Computed values

We ran r2SCAN+U+rVV10 on In₂Mn₃Cl₈ (space group C2/m) and found that its average Mn vibrational frequency ω_av is 148 cm-1, its average In vibrational frequency ω_av is 53 cm-1 and its average Cl vibrational frequency ω_av is 152 cm-1.

We ran r2SCAN+rVV10 on AsTeCl (space group P3m1) and found that its maximum phonon wavenumber is 262 cm-1, its highest LO phonon frequency at Γ is 257 cm-1, its average phonon frequency ⟨ω⟩ is 124 cm-1, its Debye temperature from the mean phonon frequency is 238 K, its width of the largest phonon bandgap is 0 cm-1 and its zero-point energy correction is 23.0 meV per atom.

When Ba₂AsF₇ (space group C2/c) is calculated with r²SCAN (remark: has imaginary modes), the most negative vibrational frequency of the lattice is -32 cm-1, the maximum phonon wavenumber is 594 cm-1 and the highest LO phonon frequency at Γ is 594 cm-1.

We ran r²SCAN on GaInCaF₆ (space group P312) and found that its maximum squared thickness-shear coupling factor is 34.8 %, its max. e31,f (clamped film) is 1.09 C/m² and its (e_31,f²/ε)_max is 11.9 GPa.